Simulation summary

Crystal & Space group & System & Method & Result \\
\hline
(010) RuNiP6 surface & C2/m & no spin & r2SCAN & surface energy γ 1.18 J/m2 \\
SnGa2ZnN4 & Cmc2_1 & - & r2SCAN & formation enthalpy -0.36 eV per atom \\
Ba2IF3 & P4/nmm & - & r2SCAN & rigidity modulus 16 GPa; elastic modulus (E) 41 GPa \\
BeZn2S3 & Cmc2_1 & - & r²SCAN+rVV10 & calculated band gap 3.67 eV \\
(0001) AcO surface & P-3m1 & - & r²SCAN+rVV10 & surface energy γ 0.40 J/m2 \\
Te4O9 & R-3 & - & HSE06 & calculated E_g (direct) 3.79 eV \\
Ga4Au3Cs & P4/mmm & - & r²SCAN+rVV10 & net magnetization 0.00 Bohr magnetons per atom \\
AlScSe3 & Pnma & - & r²SCAN+rVV10 & calculated E_g (direct) 1.84 eV \\